Crystal & Space group & System & Theory & Remark & Result \\
\hline
bare Ir(111) & - & ordered monolayer of the thiol C12H23F3S (R-SH → RS* + ½ H2, R = 12,12,12-trifluorododecyl), 3.14 molecules per nm², 1 per cell & optB88-vdW on rev-vdW-DF2 geometries & not checked against measurements; noisy by about 0.05 eV & surface work function prior to functionalisation 5.78 eV \\
cubic BN & F-43m, #216 & chromium atom occupying a boron lattice site, charge +1, spin 1, about Td symmetry, nucleus: Cr with 4 N at 1.77 Å, part of the defect and with the most spin & HSE06 & transition-metal guests' couplings missed their lab check; the orbital term is left out, and may be large & ⁵³Cr isotropic HFCC a$_{iso}$ 14.0 MHz; chromium-53 anisotropic hyperfine coupling T (A∥ = a$_{iso}$ + 2T) 0.00 MHz \\
hydroxylated m-ZrO$_{2}$(-111) surface at a bridging OH coverage of 4.5 nm⁻² & - & band of the Zr-O stretch of O bonded to Mo and Zr (mixed with the antisymmetric Zr-O stretch of O bonded to Mo and three Zr; Mo-O stretch of O bonded to Mo and three Zr; one mode per cell) at the reacting site after the step O-H* + MoO2Cl2 → O-MoO2Cl* + HCl, A$_{cell}$ = 1.3 nm² & PBEsol & the product may have lower forms & average length of the stretching bonds 2.227 Å \\
Si2N2O & Cmc21 & Co on Si's site, charge +1, spin 3, about C1 symmetry, nucleus: Si with 1 O at 1.63 Å and 3 N at 1.71 Å, 3.18 Å from the atom with the most spin & DD-PBE0 on HSE06 geometries & the isotropic part lacks core polarization & isotropic hyperfine interaction with the ²⁹Si nucleus -1.88 MHz; axial component b of the ²⁹Si hyperfine tensor (A∥ = a + 2b) -0.75 MHz \\